Simulation summary

We ran PBEsol + Landauer transport on oxygen interstitial in an asymmetric Σ27 CSL boundary of fcc copper, misorientation angle 35.4°, boundary planes (1 -4 1)/(-11 -4 5) (site 12 of 91, sorted from most to least stable with an ML potential, 1.23 solute atoms nm⁻²) (remark: the same calculation in r2SCAN missed its lab check on pure metals' clean boundaries; the solute changed the boundary's structure) and found that its segregation-induced change in GB specific resistance is 0.126 fΩ m², its specific resistance (resistance × area) is 0.294 fΩ m², its average probability of electron reflection is 25.0 % and its specific Landauer conductance (per unit area) is 0.8501 ×10¹⁵ S/m².
We ran HSE06-D3(BJ)//r²SCAN+rVV10 on the reaction O-TiCl3* + H2O → O-TiCl2(OH)* + HCl (co-reactant's ligand exchange; following O-H* + TiCl4 → O-TiCl3* + HCl; the grafted Ti is bonded to one O and one OH of the surface) on hydroxylated anatase TiO2(001) (4.7 terminal OH nm⁻²) (1.28 nm² slab cell) (remark: not checked against measurements; other bonds change too) and found that its net reaction energy including product desorption, from separated reactants to separated products is -0.07 eV.
When a bilayer of α-In2Se3 (fourfold side up) on α-In2Se3 (fourfold side down) sliding from AbBcA BaCcB to AbBcA CbAaC stacking (under a vertical pressure of 0.5 GPa, sites lettered from the bottom, anions in capitals) is calculated with rev-vdW-DF2 (remark: not checked against measurements; a layer's own planes slip at some shifts, so it may keep its form only by symmetry; sensitive to the choice of valence shells), the shear DW energy (FK model) is 0.756 eV/nm, the EDW (tensile wall, FK model) is 1.365 eV/nm and the tensile domain-wall width w from the Frenkel-Kontorova (FK) model is 5.18 nm.
When the gas-phase dissociative ionization e⁻ + MoCp2Me2 → MoCpMe2 + Cp⁺ + 2 e⁻ is calculated with r²SCAN-D4//ωB97X-D3(BJ) (remark: not checked against measurements; a ground state's spin is unsure), the thermochemical onset at 0 K is 11.63 eV.
We ran ωB97X-D3(BJ) on gaseous OPh (name: phenoxyl radical) and found that its lowest integrated Hirshfeld spin density on a single CH group is -0.06 and its highest spin population of a single CH unit from Hirshfeld analysis is 0.29.
We ran r²SCAN+rVV10 on (010) YF3 (lateral cell area of 1.66 nm²) and found that its HOMO level of the slab relative to vacuum is -9.48 eV and its LUMO energy of the slab with respect to the vacuum level is -1.62 eV.
We ran optB88-vdW//rev-vdW-DF2 on the reaction Al(N(CH3)2)Cl* → Al(N(CH3)2)* + Cl* on Al-terminated Al3Ta(110) (remark: this method puts whole depositions too far uphill) and found that its ΔEr (each adsorbed species calculated separately) is 0.76 eV.
When interstitial H in amorphous In-Ga oxide (In:Ga = 1:1) (180-atom sample no. 5) is calculated with HISS + transition-state theory with r²SCAN prefactors (remark: a learned potential made the glass; the activation energy is too high, to judge by measurements; the highest saddle's energy is only estimated), the Arrhenius Ea of defect diffusivity D, charge +1, 100–400 °C is 1.52 eV and the log10 of the frequency factor D0 for diffusion in cm²/s, charge +1, 100–400 °C is -0.4.
When Cr_i in orthorhombic HfO2 (hafnia) (space group Pca21) (at the chemical-potential limit giving the lowest formation energy, Δμ(Cr) = 0 eV (elemental reference)) is calculated with r²SCAN with HSE06 band edges (remark: a lower state may be missing; an unsure finite-size correction; not checked against measurements), the charge-state +5 formation energy (EF at the VB maximum) is -8.22 eV and the charge-state +4 formation energy (EF at the VB maximum) is -7.74 eV.
We ran r²SCAN-D4//ωB97X-D3(BJ) on the gas-phase proton-transfer reaction RhCl3 + N2H4 → Rh(NH2NH)Cl2 + HCl (remark: the same calculation in ωB97M-V missed its lab check on activation energies; the saddle lies below the separated products; a ground state's spin is unsure) and found that its 298 K activation enthalpy for the singlet channel measured from the separated-reactant asymptote is -162.4 kJ mol⁻¹.
When the reaction Mo(CO)6 → Mo(CO)5* + CO* at a full inhibitor layer of iodoethane (bound by EtI → C2H4* + I* + ½ H2; 2.7 per nm²), less one molecule per cell, on bare W(110) (1.48 nm² cell, gas at 10 Pa) is calculated with transition-state theory on r²SCAN+rVV10 (remark: not checked against measurements; an upper limit; the inhibitors move aside, over an unknown barrier; the reference layer relaxed to a lower form; with estimated vibrations), the log10 of the reactive sticking coefficient at 250 °C is 0.0.
When sphalerite-structure Al0.83Sc0.17N:Gd (4.17 at.% of cations) (stress-free, Al38Sc8Gd2N48 SQS supercell, one configuration) is calculated with DFT-r2SCAN (remark: not checked against measurements), the relative energy (wurtzite phase = 0) is 81.0 meV per formula unit.
We ran LAK on r²SCAN geometries on an O atom (bonded to 1 Ga and 3 Zn; to 1 Ga and 2 Zn without the defect; 2.60 Å from the defect) at interstitial H (charge -1; as H on metal; nearest metals Zn at 1.7 Å, In at 1.9 Å, Ga at 2.9 Å, Zn at 3.4 Å and Zn at 3.5 Å) in amorphous In-Ga-Zn oxide (In:Ga:Zn = 1:1:2) (remark: such values missed their lab check; a learned potential made the glass; usually not the lowest form at this charge) and found that its ¹⁷O quadrupole coupling constant (C_Q) is -2.40 MHz.
When dimerized Si0.5Ge0.5(100) (2×1) with one H at each end of every dimer, after O adsorption at an areal density of 6.5 atoms per nm² (lateral cell area of 1.23 nm²) is calculated with r²SCAN+rVV10 (remark: a rebuilt layer, which a real surface needn't reach; one random arrangement of the alloy), the Q_Bader (mean, before modification) of surface Si that ends up bonded to 1 added O is 0.28 e, the mean QTAIM (Bader) atomic charge of surface Si in the modified surface, 1 added O attached is 1.20 e, the average intact back-bond distance to Ge and Si prior to modification, for surface Si subsequently coordinated by 1 added O is 2.393 Å and the average length of intact back bonds to Ge and Si after modification, for surface Si bonded to 1 added O is 2.372 Å.
We ran DFT-HSE06 on As_O in cubic cerium dioxide (remark: r2SCAN misplaces the host's 4f levels; the host's gap may be too narrow; not checked against measurements) and found that its transition level ε(3+/5+) measured from the VBM is 2.81 eV and its transition level ε(3+/5+) measured down from the CBM is 0.82 eV.
When cyclo[CCHCHCHCH] adsorbed on Ni/Si-terminated NiSi(111) precovered with 13.0 Si per nm² (simulation cell of 1.16 nm² in the surface plane) is calculated with r²SCAN+rVV10//rev-vdW-DF2 (remark: the same calculation in rev-vdW-DF2 missed its lab check on clean surfaces), the formation energy with CH4(g) and H2(g) as reference states is 6.36 eV and the weakening of adsorption relative to the clean surface (positive if weaker) is 0.56 eV.
We ran DFT-r2SCAN on the recoil ejection of SiF from the surface of Cl-passivated Si(100)-2×1 (one Cl on every dimer atom) after Cl-to-F exchange at an areal density of 6.8 nm⁻² (whole SiF group kicked along the outward surface normal, 3 Si–Si bonds to the surface, group's Si atom 1.51 Å below the topmost atom, 1.18 nm² cell, 0 K) and found that its mean length of its Si-Si bonds to the surface (before the kick) is 2.37 Å, its Si-F bond length within the group (before the kick) is 1.61 Å and its Q_Bader(group) before recoil is -0.03 e.
We ran DFT-r2SCAN on 4H-SiC (P63mc) with Sb on 2.08% of the Si sites (1.0×10²¹ cm⁻³) (periodic array of neutral dopants, site beside 4 C (hexagonal), at the undoped r2SCAN lattice, a competing form, moved to the site beside 4 C (quasi-cubic), site symmetry 3m) (remark: not checked against measurements) and found that its energy above the ground-state defect configuration with 3m site symmetry is 0.01 eV, its mean nearest-neighbour distance of antimony is 2.062 Å, its minimum nearest-neighbour distance of Sb is 2.061 Å, its longest first-neighbour distance around the antimony atom is 2.063 Å and its shift of Sb away from its nominal lattice site is 0.01 Å.
When Be_Si in 3C-silicon carbide (space group F-43m) is calculated with DD-RSH-CAM, the shortest Be–C separation, defect charge 0 is 1.77 Å, the magnitude of the Be displacement from its lattice site for defect charge 0 is 0.20 Å, the shortest Be–C separation, defect charge -1 is 1.82 Å and the magnitude of the Be displacement from its lattice site for defect charge -1 is 0.25 Å.
When a surface Al atom (bonded to 5 O, and to N of the adsorbate; 1.8 Å below the adsorbate-free surface's top heavy atom) beside intact adsorbed HNEt2 on a-Al2O3 (7.2 OH/nm²) (adsorbed at an areal density of 0.90/nm²) is calculated with r²SCAN on r²SCAN+rVV10 geometries (remark: one small patch, and a learned potential made the glass; the surface is metastable, as it has a lower form), the ground-state q_Bader(Al) is 2.51 e and the q_Bader(Al) with the core hole (hole charge included) is 2.91 e.
We ran HSE06 on r²SCAN+rVV10 geometries on P42/nmc-phase Hf0.5Zr0.5O2 with 12.5% Y and 6.25% Ti cation substitution, compensated by vacancies on 3.12% of the O sites (stress-free, Hf13Zr13Y4Ti2O62 SQS supercell, one configuration) (remark: the same calculation in r2SCAN+rVV10 missed its lab check; the tetragonal cell is distorted, and is tetragonal only on average) and found that its total energy relative to the ferroelectric orthorhombic phase (Pca21) is -23.8 meV per formula unit.
We ran ωB97M-V/SMD//B3LYP-D4 with no outer waters on [Pb(HPO4)(H2O)3](aq) (distorted pyramidal, with the ion at the apex, singlet, ligand bound by 1 phosphoryl O, protonated at phosphoryl O; ligand, in any protonation state: phosphate) and found that its Wiberg bond order from Pb to the ligand's phosphoryl O is 0.43, its minimum Pb–water Wiberg bond order is 0.20 and its highest Wiberg bond index (WBI) between Pb and a coordinated water molecule is 0.26.
We ran harmonic transition-state theory on rev-vdW-DF2 on the formation of Ti(NH2)* and CH3CH(CH3)O* from Ti(CH3CH(CH3)O)(NH2)* on TiN(100) terminated by both N and Ti atoms (remark: this method missed its lab check on barriers; the saddle has no imaginary mode on a rigid slab) and found that its 200 °C forward rate constant, log10(k/s⁻¹) is -11.1, its 300 °C forward rate constant, log10(k/s⁻¹) is -7.0, its 400 °C forward rate constant, log10(k/s⁻¹) is -4.2 and its log10 of the reverse reaction rate per site in s⁻¹ at unit coverages and 300 °C is 8.3.
We ran ωB97M-V//r²SCAN+rVV10 on the reaction [C2F3O2]* + Hf(NMe2)4 → NMe2* + [C2F3O2]Hf(NMe2)3 (Hf(NMe2)4 = tetrakis(dimethylamido)hafnium) at a full inhibitor layer of CF3COOH (bound by CF3COOH + OH* → C2O2F3* + H2O; 3.4 per nm²) on a-SiO2 (4.1 OH/nm²) (lateral cell area: 1.45 nm²) (remark: not checked against measurements; one patch of a glass that a learned potential made; the by-product is still bonded; the slab has a lower form) and found that its reaction energy from separated reactants to an intermediate with the byproduct still bound is -1.38 eV.